Calculated properties

We ran PET-OMat-S (machine-learned potential) on ordered Ta0.25Nb0.75S2 in #44 (remark: doubtful: it includes the strain energy of another functional's geometry) and found that its formation energy is -1.02 eV atom⁻¹. When KAuTe in #194 is calculated with hybrid DFT (HSE06), the formation energy is -0.74 eV atom⁻¹. We ran DFT (r2SCAN) on Cs2SrSe2O8 in #166 and found that its formation energy is -1.71 eV atom⁻¹. When CaSn2Bi2 in #166 is calculated with PET-OMat-S (machine-learned potential), the formation energy is -0.26 eV atom⁻¹. When CuHg2AlS4 in #82 is calculated with hybrid DFT (HSE06), the formation energy is -0.59 eV atom⁻¹. We ran MACE-MPA-0 (machine-learned potential) on AuSnAs in #5 and found that its formation energy is -0.08 eV atom⁻¹. We ran SevenNet-l3i5 (machine-learned potential) on orthorhombic Co2Si and found that its formation energy is -0.50 eV atom⁻¹. As measured, it has a formation enthalpy of -27.6 kcal/mol (298 K, listed as formation energy). We ran DFT (r2SCAN) on Zr3S2Se3Te in #8 (remark: doubtful: it includes the strain energy of another functional's geometry) and found that its formation energy is -1.57 eV atom⁻¹. We ran DFT (PBEsol) on Y2AsSb in P63/mmc and found that its formation energy is -1.36 eV atom⁻¹. When Y2Sc4AlIn3N10 in #5 is calculated with DFT (r2SCAN), the formation energy is -1.35 eV atom⁻¹. When Hf4AlP in #97 is calculated with DFT (LDA) (remark: doubtful: it includes the strain energy of another functional's geometry), the formation energy is -0.72 eV atom⁻¹. We ran DFT (PBEsol) on BaLuAuTe3 in Cmcm and found that its formation energy is -1.18 eV atom⁻¹. We ran vdW-DF2 on a sheet of Hf5SSe8Te in Cm (1 layer) (remark: doubtful: it includes the strain energy of another functional's geometry) and found that its formation energy is -1.22 eV atom⁻¹. When Co3PdNi in #63 is calculated with hybrid DFT (HSE06) (remark: doubtful: it includes the strain energy of another functional's geometry), the formation energy is -0.03 eV atom⁻¹. When SrAu4CuGa2 in #166 is calculated with DFT (PBEsol), the formation energy is -0.34 eV atom⁻¹. We ran DFT (r2SCAN) on InSnSb in #186 and found that its formation energy is 0.00 eV atom⁻¹. We ran DFT (PBEsol) on PbBrI in #189 and found that its formation energy is -0.91 eV atom⁻¹. When Y3PS2 in C2/m is calculated with PET-MAD-S 1.6 (machine-learned potential), the formation energy is -2.20 eV atom⁻¹. We ran MACE-MPA-0 (machine-learned potential) on Hf2Zr2NbN5 in #107 and found that its formation energy is -1.63 eV atom⁻¹. We ran PET-OMat-S (machine-learned potential) on Ca2Au2Al in #15 and found that its formation energy is -0.72 eV atom⁻¹. We ran r²SCAN+D3(BJ) on W2MoSe2S2Te2 in #8 and found that its formation energy is -0.58 eV atom⁻¹. When Y5NiAu4 in P4/mmm is calculated with DFT (LDA) (remark: doubtful: it includes the strain energy of another functional's geometry), the formation energy is -0.74 eV atom⁻¹. When Ta2O5 in #55 is calculated with MACE-MPA-0 (machine-learned potential), the formation energy is -2.96 eV atom⁻¹. As measured, Ta2O5 (β, orthorhombic) has a formation enthalpy of -2047.3 kJ/mol. When Ni2AuZn in Pmmn is calculated with DFT (r2SCAN), the formation energy is -0.06 eV atom⁻¹. We ran PET-MAD-S 1.6 (machine-learned potential) on PbSiGe16C2 in #6 and found that its formation energy is 0.33 eV atom⁻¹. We ran PET-MAD-S 1.6 (machine-learned potential) on Mg3SnSe4 in #121 and found that its formation energy is -1.09 eV atom⁻¹. When Zr2TiPt4Si4 in #71 is calculated with LAK (remark: doubtful: it includes the strain energy of another functional's geometry), the formation energy is -0.93 eV atom⁻¹. We ran DFT (r2SCAN) on Y6Zn5Sn in #71 and found that its formation energy is -0.47 eV atom⁻¹. When LuWN3 in #161 is calculated with DFT (r2SCAN), the formation energy is -1.17 eV atom⁻¹. We ran hybrid DFT (HSE06) on V9W in P21/m (remark: doubtful: it includes the strain energy of another functional's geometry) and found that its formation energy is -0.02 eV atom⁻¹. We ran r²SCAN+D3(BJ)-ATM on ZrTiVSe6 in Cm and found that its formation energy is -1.20 eV atom⁻¹. We ran MACE-MPA-0 (machine-learned potential) on VFe8 in #139 and found that its formation energy is -0.04 eV atom⁻¹.